Simulation summary

r²SCAN+rVV10 predicts that Pt2Ir3P2 [Pmmn, orthorhombic] has a formation energy from the elements of -0.40 eV/atom.
DFT (r2SCAN) predicts that ZrCu2O4 [R-3m, rhombohedral] has a formation energy from the elements of -1.73 eV/atom.
r²SCAN+DMFT at 600 K with a fixed double counting gives LiCo3Ni4H2 [P-3m1] (double counting: fixed, bands: r2scan, kelvin: 600) a percentage of magnetic-ion-derived states at the poorer edge of the DMFT gap Eg, reported as 0 if Eg is zero or set by a wide band of 0.00 %.
DFT (r2SCAN) gives AlAgO2 [I-4m2, tetragonal] a net magnetic moment μ of 0.00 Bohr magnetons per atom.
r²SCAN+rVV10 predicts that the (021) surface of BaSe2S [Cmm2] has a surface energy per unit area of 0.50 J/m2.
DFT (r2SCAN) gives PdDy2GeO6 [Imma, orthorhombic] a mean atomic volume of 12.4 Å3/atom.
derived from r²SCAN and from the RPA on the volume (on r²SCAN's orbitals) gives AgRb3O [P63/mmc, hexagonal] a RPA contraction of 3.4 %.
r²SCAN+rVV10 predicts that AgCu2AsO4 [P-421c] has a mean atomic volume of 12.8 Å3/atom.
DFT (PBEsol) predicts that Cu4Rb3F12 [Im-3m, cubic] (remark: the magnetic order is undecided) has a net magnetic moment μ of 0.00 Bohr magnetons per atom.
DFT (r2SCAN) predicts that a (100) slab of gahnite (Al2ZnO4) has an ionization potential (IP) of 6.10 eV.
hybrid DFT (HSE06) predicts that Mg2SnGeP4 [I-4] has a theoretical E_gap of 2.27 eV.
r²SCAN+rVV10 predicts that Li2GaAlTe4 [I-4] has a bulk modulus of 32 GPa.
r²SCAN+rVV10 predicts that Cu2PF [P-1, triclinic] (no spin) has a formation energy from the elements of -0.84 eV/atom.
r²SCAN+rVV10 gives Mg3O2S [P3] a theoretical direct band gap of 1.77 eV.
Measurements on WS2 (P63/mmc) find a cohesive energy of 5.71 eV per atom (heats of formation). Measurements on WS2 (hexagonal, P63/mmc) find a density of 7.5 g/cm³ (298 K). r²SCAN+rVV10 predicts that WS2 [P-6m2, hexagonal] has a density ρ of 6.93 g/cm3, a decomposition energy ΔEd (compound minus competing phases) of 24 meV/atom and an E_coh of 5.74 eV/atom.
DFT (PBEsol) gives LaScCo2C2 [P-4m2] a density ρ of 6.23 g/cm3 and a DOS at EF of 0.66 per eV per atom.
r²SCAN+DMFT at 600 K with J = 0.9 eV and a fixed double counting, paramagnetic predicts that Mn3Zr2Si [P63/mmc, hexagonal] (j: 0.9, double counting: fixed, bands: r2scan, kelvin: 600) has an energy gap from paramagnetic DMFT of 0.0 eV, a DMFT long-time local moment along one axis in the paramagnetic state, maximum over sites of 1.93 Bohr magnetons and a maximum DMFT instantaneous local moment √⟨m_z²⟩ of 2.77 Bohr magnetons.
r²SCAN+rVV10 predicts that BeCd2HgTe4 [Pmc21, orthorhombic] has a theoretical direct band gap of 1.15 eV.
r²SCAN+rVV10 predicts that Pd2S [P21212, orthorhombic] (no spin) has a theoretical E_gap of 0.00 eV.
r²SCAN+U gives MnVO3 [Cc] a shear modulus μ of 73 GPa and a tensile modulus of 189 GPa.
r²SCAN+DMFT at 600 K with a fixed double counting, paramagnetic predicts that MgFeGe [P4/nmm] (double counting: fixed, bands: r2scan, kelvin: 600) has an energy gap from paramagnetic DMFT of 0.0 eV, a DMFT long-time local moment along one axis in the paramagnetic state, maximum over sites of 0.58 Bohr magnetons and a maximum DMFT instantaneous local moment √⟨m_z²⟩ of 1.81 Bohr magnetons.
DFT (r2SCAN) predicts that Si8B12P [P-1] (no spin) has a density ρ of 2.37 g/cm3 and an E_coh of 5.54 eV/atom.
DFT (r2SCAN) predicts that CrNb6O7 [R-3] has a bulk modulus of 246 GPa.
DFT (r2SCAN) gives AgGa2ZrO6 [Pc] a formation energy from the elements of -2.11 eV/atom.
r²SCAN+D4 predicts that the (10-12) surface of VZn2 [P6/mmm] has a surface energy per unit area of 1.78 J/m2.
r²SCAN+D4 gives GaSbPo2(10-17) surface [R-3m, rhombohedral] a workfunction of 4.13 eV.
r²SCAN+rVV10 predicts that Cu2PSe4F [C2] has a theoretical E_gap of 0.00 eV.
DFT (PBEsol) predicts that Th2FeN4(103) surface [I4/mmm, tetragonal] has a workfunction of 4.35 eV.
DFT (r2SCAN) predicts that Ba2Ag4O3 [Cmcm] has a mean atomic volume of 18.9 Å3/atom.
G0W0@r²SCAN (with r²SCAN's spin-orbit coupling added) predicts that Tl4SnS4 [P2/m] has a minimum vertical band gap from one-shot GW with spin-orbit coupling of 1.73 eV and a theoretical energy of the minimum direct gap above Eg in G₀W₀ with SO coupling of 0.40 eV.
DFT (r2SCAN) predicts that Fe5MnGe2 [I4/mmm, tetragonal] has a bulk modulus of 147 GPa.
DFT (r2SCAN) gives Hf2NbFe [P4/nmm] a formation energy from the elements of -0.01 eV/atom.